Calculated properties

1. perovskite-type BaTiO3 in which sodium replaces 1 of the barium atoms and tantalum replaces 1 of the titanium atoms in 8 formula units, one quasi-random cell, stress-free, space group Cm, pseudocubic axes a ≤ b ≤ c, single domain at 0 K and fixed strain: DFT-LDA (remark: the same calculation in r2SCAN+rVV10 missed its lab check; the cell is polar, so this may be a frozen ferroelectric's response) smallest eigenvalue of the static dielectric tensor 51.5, intermediate principal static dielectric constant 81.4, maximum principal static relative permittivity 94.9
2. the reaction HCOOH* → COOH* + H* on Mo(321) precovered with 9.0 CO per nm², 1.11 nm² cell: RPBE//rev-vdW-DF2 (remark: not checked against measurements; the surface itself rearranges; the layer rearranges into a higher form than its reference, and a lower one may exist; the layer has a lower arrangement that the search missed; the search may have missed a lower arrangement of the layer) ΔEr (each adsorbed species calculated separately) -0.34 eV
3. amino-functionalized (001) facet of monoclinic-phase HfO2, carrying 3.8 NH2 bridges and 3.8 OH bridges per nm², C atom (in C5HF6O2; bonded to O and 2 C; one of 2 alike) of reacted hexafluoroacetylacetone (enol) (split into C5HF6O2 (on Hf) and H (on O)), coverage 0.95 per nm²: r2SCAN ΔSCF on r2SCAN+rVV10 geometries (remark: not checked against measurements; the surface is metastable, as it has a lower form; other products may be lower; less sure, as electrons probably drifted into a level that the hole pulls down) core-level C 1s binding-energy shift (relative to C bonded to O and 2 C in gaseous Hhfac, a mean over 2 such atoms) -2.45 eV, final-state (screening) part of the C 1s shift (relative to C bonded to O and 2 C in gaseous Hhfac, a mean over 2 such atoms) -1.27 eV
4. gas-phase dissociative electron attachment e⁻ + WO2(NEt2)2 → WO(NEt2)2⁻ + O: ωB97M-V//ωB97X-D3(BJ) (remark: not checked against measurements) thermochemical onset at 0 K 6.73 eV
5. OH-covered a-SiO2 with 4.1 OH nm⁻², reaction O-H* + O-SbCl2* → (O)2SbCl* + HCl (later ligand exchange; following O-H* + SbCl3 → O-SbCl2* + HCl; the grafted Sb is bonded to one O of the surface), 1.45 nm² cell: transition-state theory on r2SCAN+rVV10 (remark: this method missed its lab check on barriers; one patch of a glass that a learned potential made) log10 of the rate constant in s⁻¹ at 100 °C 1.0, log10 of the rate constant in s⁻¹ at 200 °C 3.3, log10 of the rate constant in s⁻¹ at 300 °C 4.8, log10 of the rate constant in s⁻¹ at 400 °C 5.9
6. reaction Ti(N(CH3)2)2Cl2* → Ti(N(CH3)2)2Cl* + Cl* on Al-terminated Al3Ti(110) precovered with 7.1 CH3 per nm², 1.4 nm² cell: harmonic transition-state theory on optB88-vdW//rev-vdW-DF2 (remark: the same calculation in rev-vdW-DF2 missed its lab check on clean surfaces' barriers; an adsorbed state may be short-lived; the layer has a lower arrangement that the search missed; the layer rearranges into a higher form than its reference, and a lower one may exist; the search may have missed a lower arrangement of the layer; the layer is metastable; only an estimate, as no saddle converged; may be too fast, as any rise to the separated fragments isn't counted) log10 k_fwd (s⁻¹) at 200 °C 3.5, log10 k_fwd (s⁻¹) at 300 °C 5.0, log10 k_fwd (s⁻¹) at 400 °C 5.9
7. clean alpha-Al2O3 (1-102), ordered monolayer of the alcohol C18H38O (R-OH → RO* + H*, R = octadecyl, H* on a surface anion), 4.11 molecules per nm², 1 per cell: rev-vdW-DF2 (remark: not checked against measurements) grafting energy per molecule from the vapour onto the ungrafted surface (favourable when negative) -3.31 eV, grafting energy per unit area from the vapour onto the ungrafted surface (negative = favourable) -13.6 eV/nm²
8. reaction Rh(CH2CHCHCH2)(Cp)* → Rh(CH2CHCHCH)(Cp)* + H* on Rh(111) precovered with 1.9 (Cp) per nm², 1.57 nm² cell: harmonic transition-state theory on optB88-vdW//rev-vdW-DF2 (remark: the same calculation in rev-vdW-DF2 missed its lab check on clean surfaces' barriers; may be too fast, as any rise to the separated fragments isn't counted) log10 of the reactive sticking coefficient at 300 °C, neglecting site blocking by the layer 0.0